DFT results

With PET-MAD-S 1.6 (machine-learned potential), we obtain for Ag₂CuPt₃ [P3̄m1, No. 164] an energy of formation of -0.09 eV/atom.
With GGA-PBEsol, we obtain for Cl₄CsNa₂Tl [P2/m, No. 10] a lowest optical phonon at the zone centre (negative if imaginary) of 32.05 cm⁻¹, a mean electronic relative permittivity of 3.083 and a long-wavelength refractive index (mean over directions) of 1.756.
Calculations on Ba₂Bi₂S₅ [C2/m, No. 12] with r²SCAN yield a mean electronic relative permittivity of 8.433 and a long-wavelength refractive index (mean over directions) of 2.904.
Calculations on Cd2Mg2STe3 [P3m1] with HSE yield a volume of 31.7 Å³/atom.
With LDA+SOC, we obtain for BeCl₅CsMg [P1, No. 1] a mean electron mass of 0.42 m_e.
With Stillinger-Weber (force field), we obtain for Cd₂S₃TeZn₂ [R3m, No. 160] (remark: without LO-TO splitting) a top optical phonon of 439 cm-1.
With GGA-PBEsol, we obtain for MoSi₆W₂ [Fmmm, No. 69] (remark: without LO-TO splitting) a top optical phonon of 444 cm-1.
With r²SCAN, we obtain for ordered GaAs₀.₈P₀.₂ [Imm2, No. 44] (remark: doubtful) a lowest optical phonon at the zone centre (negative if imaginary) of 68.73 cm⁻¹.